DFT (r2SCAN) run on Ta2NdO6F in Imma, No. 74, (001) surface (remark: may be polar) finished: specific surface energy = 1.19 J/m2
DFT (r2SCAN) run on ZnZr3N in Cmcm, No. 63, (011) surface finished: specific surface energy = 1.86 J/m2
DFT (r2SCAN) run on chalcopyrite CaGeN2, (101) surface finished: specific surface energy = 1.60 J/m2
DFT (r2SCAN) run on β-WB in Cmcm, (111) surface finished: specific surface energy = 2.32 J/m2
DFT (r2SCAN) run on Ni3P-type Ta3Ge, (100) surface finished: specific surface energy = 2.64 J/m2
DFT (r2SCAN) run on V4Cu3AgO12 in Im-3, No. 204, (321) surface (remark: perhaps lowered by a distortion) finished: specific surface energy = 0.78 J/m2
DFT (r2SCAN) run on AlHg2AgS4 in I-42m, No. 121, (101) surface finished: specific surface energy = 0.30 J/m2
DFT (r2SCAN) run on fcc Hg in Fm-3m, No. 225, (211) surface finished: specific surface energy = 0.12 J/m2